Computed values

CrNi₅ (101̄0) in P6̄2m, #189, 7.4 Å thick film; r2SCAN meta-GGA; net moment: 1.12 μB/atom
Sr₂Ag₄SnGe₃ in C222, #21, Pb_Ag defect (site 1 of 3), 1 in every 12 substituted; HSEsol; density of states within about 0.4 eV of the Fermi level: 0.300 states/eV per atom
chalcopyrite cadmium silicon arsenide, Nb_Si defect, 1 in every 8 substituted; GGA-PBEsol; lattice constant a: 5.885 Å; lattice constant c: 11.11 Å; mean distance from the doped site to its 4 nearest neighbours: 2.477 Å; change in volume per atom: 1.253 %
MoPd₂Au₂ (101̄0) in P3̄m1, #164, 9.7 Å thick film; HSE12s; work function: 4.61 eV
U₂N₂Te in I4/mmm, #139, S_N defect, 1 in every 10 substituted; MACE-MPA-0 (machine-learned potential); substitution energy: 2.31 eV
MnAg₃Se₄ (100) in I4̄2m, #121, 14.6 Å thick film; r2SCAN+rVV10; calculated band gap: 0.00 eV
MoNi2Zn in P4/mmm, (110) surface, 11.1 Å film; r2SCAN+rVV10; surface energy: 2.70 J/m2
Y4Ga2SnGe3 in Cm; r2SCAN meta-GGA; density: 6.125 g/cm³; mean distance to the nearest neighbour: 2.796 Å; lattice constant a: 7.546 Å; lattice constant b: 8.674 Å; lattice constant c: 7.556 Å; β of the conventional cell: 114.2 °
Sr₂Cu (100) in I4/mcm, #140, 11.4 Å thick film; r2SCAN meta-GGA (remark: doubtful: the cells may differ in a second way, such as a distortion that only some of them made, so their differences needn't come from the stated change); work function: 2.45 eV
In2CrMnO6 in P1, S substituting for O (site 4 of 6), 1 in 18; PBEsol+DMFT; largest lasting moment of a d shell in the paramagnet: 3.914 μB; largest instantaneous moment of a d shell: 3.987 μB
MgTiCuIn in P4mm, (110) surface, 8.5 Å film; HSE06 hybrid DFT; density of states within about 0.2 eV of the Fermi level: 0.675 states/eV per atom
Co₄NiCu₃ in R3̄m, #166, Ni_Cu[0] defect, 32-atom simulation cell; r2SCAN meta-GGA; density of states within about 0.4 eV of the Fermi level: 0.815 states/eV per atom; spin polarisation near the Fermi level: -66.67 %; net spin moment of the cell: 32.09 μB; largest spin moment on one atom: 1.969 μB
Sc₂HfInC in P4/mmm, #123, In_Sc[0] defect, 30-atom supercell, elemental reference states; r2SCAN meta-GGA; defect formation energy: 2.56 eV
Pt₃Ag₅ in P4/mmm, #123; r2SCAN meta-GGA; lattice constant a: 2.815 Å; lattice constant c: 16.57 Å
TaVAl6 in P4/mmm, Ge substituting for Al (next to 8 Al and 4 V), 16.7% Ge; M06-SX; density of states within about 0.4 eV of the Fermi level: 0.241 states/eV per atom
Ge₇Si₉ in Cm, #8, P_Si defect (site 7 of 9), 11.1% P doping; rVV10; calculated gap between filled and empty levels: 0.000 eV